Computed values

crystal	space group	case	functional	result
ordered Ga0.5Al0.5N	Cm, No. 8	-3.6% biaxial strain parallel to (100), zero out-of-plane strain	GGA-PBE	⟨dNN⟩ 1.869 Å; distance from nitrogen to the closest atom in its first coordination shell 1.849 Å; distance from nitrogen to the furthest atom in its first coordination sphere 1.936 Å
CdSiN2	P3m1	on the lattice of ZnSiN2	GGA-PBEsol	⟨dNN⟩ 1.759 Å; average distance from the Cd site to its 4 nearest neighbors 2.050 Å
gallium sulfide (GaS)	-	atomically thin sheet, +0.8% uniaxial strain along the shortest lattice vector	GGA-PBEsol	⟨dNN⟩ 2.330 Å; thickness d from the bottommost to the topmost atom 4.596 Å; distance from gallium to the closest atom in its first coordination shell 2.330 Å; distance from gallium to the furthest atom in its first coordination sphere 2.433 Å; in-plane transverse strain -0.215 %
Lu4ScGaAl2O12	R3, No. 146	uniaxial [1-100] strain of +2.4%, laterally clamped	GGA-PBEsol	⟨dNN⟩ 2.013 Å; distance from oxygen to the closest atom in its first coordination shell 1.941 Å; distance from oxygen to the furthest atom in its first coordination sphere 2.334 Å
ordered In0.8Ga0.2As	Imm2, No. 44	shear strain of +2.25% between the [010] and [100] directions	r²SCAN	⟨dNN⟩ 2.570 Å; distance from gallium to the closest atom in its first coordination shell 2.463 Å; distance from gallium to the furthest atom in its first coordination sphere 2.521 Å
aluminum arsenide (AlAs)	-	shear strain of +6.75% between the [110] and [001] directions	GGA-PBEsol	⟨dNN⟩ 2.432 Å; distance from arsenic to the closest atom in its first coordination shell 2.432 Å; distance from arsenic to the furthest atom in its first coordination sphere 2.494 Å
Mg2Pt2TlHgSi2	P3m1, No. 156	+2.4% biaxial strain parallel to (0001), zero out-of-plane strain	GGA-PBE	⟨dNN⟩ 2.711 Å; distance from thallium to the closest atom in its first coordination shell 3.213 Å; distance from thallium to the furthest atom in its first coordination sphere 4.078 Å
orthorhombic MgSiN2	-	+2.4% biaxial strain parallel to (010), zero out-of-plane strain	GGA-PBEsol	⟨dNN⟩ 1.849 Å; distance from silicon to the closest atom in its first coordination shell 1.754 Å; distance from silicon to the furthest atom in its first coordination sphere 1.785 Å
TmNi2B2C	I4/mmm, No. 139	shear strain of +3% between the [001] and [100] directions	GGA-PBE	⟨dNN⟩ 1.852 Å; distance from nickel to the closest atom in its first coordination shell 2.077 Å; distance from nickel to the furthest atom in its first coordination sphere 2.096 Å
Ti-Co-Zn compound TiCoZn2	Fm-3m, No. 225	fixed TiPdZn2 cell	GGA-PBEsol	⟨dNN⟩ 2.632 Å; average distance from the Co site to its 8 nearest neighbors 2.632 Å
1T-SnSe2	P-3m1, No. 164	shear strain of +1.8% between the [1-100] and [0001] directions	r2SCAN+D3(BJ)	⟨dNN⟩ 2.710 Å; distance from tin to the closest atom in its first coordination shell 2.710 Å; distance from tin to the furthest atom in its first coordination sphere 2.717 Å
palladium chromium oxide (PdCrO2)	C2/m, No. 12	+3% biaxial strain parallel to (001), zero out-of-plane strain	GGA-PBE	⟨dNN⟩ 2.020 Å; distance from palladium to the closest atom in its first coordination shell 2.051 Å; distance from palladium to the furthest atom in its first coordination sphere 2.051 Å